DFT results

formula, symmetry, case, functional, E_form [eV atom⁻¹]
TiNF, Imma, -, HSE, -2.2
TaSe2 (tantalum(IV) selenide), C2/m, -, r²SCAN, -0.9
ScAsS, P4/nmm, -, GGA-PBEsol, -1.4
MgSiF6, R-3, -, r²SCAN, -3.6
Zn2P2Se6 (zinc phosphorus triselenide), P-31m, -, rev-vdW-DF2, -0.3
CaLuC4, C2/m, -, r²SCAN, -0.2
Na4Mg5Se5Cl4, Pmn21, no spin, r²SCAN, -1.7
lithium nickel zinc silicide (Li6NiZn2Si3), Imm2, -, r²SCAN, -0.3
stannite HgCu2GeTe4, -, -, r²SCAN+rVV10, -0.1
Ba3V2O8, R-3m, -, r²SCAN, -3.1
Sr-Tl compound SrTl3, Pm-3m, -, GGA-PBEsol, -0.3
MgLu2Po4, P2/m, -, r²SCAN+rVV10, -1.0
barium osmium nitride (BaOsN), P4/mmm, -, r²SCAN+D3, -0.3
calcium gold germanide (Ca2AuGe), Amm2, -, GGA-PBEsol, -0.7
Ni3SnN, Pm-3m, -, r²SCAN, 0.0
Ta2VN3, P3, -, r²SCAN, -1.3
Pb2GaNbO6, Amm2, -, r²SCAN, -2.1
ZrSi2S6, C2/m, -, vdW-DF-cx, -0.8
scandium niobium carbide (Sc2Nb2C3), R-3m, -, r²SCAN+rVV10, -0.7
PbCsBrF2, P4mm, -, r²SCAN, -2.3
scandium tungsten nickel silicide (Sc3W2NiSi3), Amm2, -, GGA-PBE, -0.5
N3Br, Pm, -, r²SCAN, 0.8
Pb2CaTeO6, R-3, -, r²SCAN+rVV10, -1.8
sodium lutetium fluoride (Na3LuF6), Ia-3, -, r²SCAN, -3.5